Calculated properties

When CuInSeS in I212121 (temperature: 300) is calculated with Boltzmann equation in r2SCAN, the mean lattice thermal conductivity at 300 K by the Boltzmann equation in r2SCAN is 6.33 W/(m K), the lattice thermal conductivity in its worst direction at 300 K by the Boltzmann equation in r2SCAN is 6.16 W/(m K), the ratio of the best direction's lattice thermal conductivity to the worst's at 300 K by the Boltzmann equation in r2SCAN is 1.05, the mean width of the phonons, as a share of their frequency, at 300 K by the Boltzmann equation in r2SCAN is 2.87 % and the share of the lattice thermal conductivity that is tunnelling between modes at 300 K by the Boltzmann equation in r2SCAN is 1.68 %. When kesterite Cu2BeSnS4 (temperature: 300) is calculated with Boltzmann equation in r2SCAN, the mean lattice thermal conductivity at 300 K by the Boltzmann equation in r2SCAN is 6.94 W/(m K), the lattice thermal conductivity in its worst direction at 300 K by the Boltzmann equation in r2SCAN is 6.91 W/(m K), the ratio of the best direction's lattice thermal conductivity to the worst's at 300 K by the Boltzmann equation in r2SCAN is 1.01, the mean width of the phonons, as a share of their frequency, at 300 K by the Boltzmann equation in r2SCAN is 2.35 % and the share of the lattice thermal conductivity that is tunnelling between modes at 300 K by the Boltzmann equation in r2SCAN is 1.80 %. When ordered Hg0.2Cd0.8S in I-4m2 (temperature: 300) is calculated with Boltzmann equation in r2SCAN, the mean lattice thermal conductivity at 300 K by the Boltzmann equation in r2SCAN is 2.35 W/(m K), the lattice thermal conductivity in r2SCAN at 300 K in the worst direction is 1.34 W/(m K), the ratio of the lattice thermal conductivity in r2SCAN at 300 K in the best direction to that in the worst is 2.13, the mean width of the phonons, as a share of their frequency, in r2SCAN at 300 K is 2.2 % and the share of the lattice thermal conductivity that is tunnelling between modes at 300 K by the Boltzmann equation in r2SCAN is 4.94 %. We ran Boltzmann equation in r2SCAN on AgZnGaTe3 in I-42d (temperature: 300) and found that its mean lattice thermal conductivity at 300 K by the Boltzmann equation in r2SCAN is 2.65 W/(m K), its lattice thermal conductivity in r2SCAN at 300 K in the worst direction is 2.27 W/(m K), its ratio of the best direction's lattice thermal conductivity to the worst's at 300 K by the Boltzmann equation in r2SCAN is 1.25 and its mean width of the phonons, as a share of their frequency, at 300 K by the Boltzmann equation in r2SCAN is 2.02 %. We ran Boltzmann equation in r2SCAN+rVV10 on In2Te2S in Cc (temperature: 300) and found that its mean lattice thermal conductivity at 300 K by the Boltzmann equation in r2SCAN is 2.28 W/(m K), its lattice thermal conductivity in its worst direction at 300 K by the Boltzmann equation in r2SCAN is 1.74 W/(m K), its ratio of the best direction's lattice thermal conductivity to the worst's at 300 K by the Boltzmann equation in r2SCAN is 1.68, its mean width of the phonons, as a share of their frequency, at 300 K by the Boltzmann equation in r2SCAN is 1.84 % and its share of the lattice thermal conductivity that is tunnelling between modes at 300 K by the Boltzmann equation in r2SCAN is 2.26 %. We ran Boltzmann equation in r2SCAN on Cu2CdSiTeS3 in Pmn2_1 (temperature: 300) and found that its mean lattice thermal conductivity at 300 K by the Boltzmann equation in r2SCAN is 2.62 W/(m K), its lattice thermal conductivity in r2SCAN at 300 K in the worst direction is 2.18 W/(m K), its ratio of the lattice thermal conductivity in r2SCAN at 300 K in the best direction to that in the worst is 1.34, its mean width of the phonons, as a share of their frequency, in r2SCAN at 300 K is 3.4 % and its share of the lattice thermal conductivity that is tunnelling between modes at 300 K by the Boltzmann equation in r2SCAN is 3.70 %. When HgZn2Se3 in Cc (temperature: 300) is calculated with Boltzmann equation in r2SCAN, the mean lattice thermal conductivity at 300 K by the Boltzmann equation in r2SCAN is 1.61 W/(m K), the lattice thermal conductivity in its worst direction at 300 K by the Boltzmann equation in r2SCAN is 1.37 W/(m K), the ratio of the best direction's lattice thermal conductivity to the worst's at 300 K by the Boltzmann equation in r2SCAN is 1.32, the mean width of the phonons, as a share of their frequency, at 300 K by the Boltzmann equation in r2SCAN is 3.26 % and the share of the lattice thermal conductivity that is tunnelling between modes at 300 K by the Boltzmann equation in r2SCAN is 8.68 %. When Sc2GeTe4 in R-3m (temperature: 300) is calculated with Boltzmann equation in r2SCAN+rVV10, the mean lattice thermal conductivity at 300 K by the Boltzmann equation in r2SCAN is 1.96 W/(m K), the lattice thermal conductivity in its worst direction at 300 K by the Boltzmann equation in r2SCAN is 0.75 W/(m K), the ratio of the best direction's lattice thermal conductivity to the worst's at 300 K by the Boltzmann equation in r2SCAN is 3.39, the mean width of the phonons, as a share of their frequency, at 300 K by the Boltzmann equation in r2SCAN is 2.70 % and the share of the lattice thermal conductivity that is tunnelling between modes at 300 K by the Boltzmann equation in r2SCAN is 7.00 %.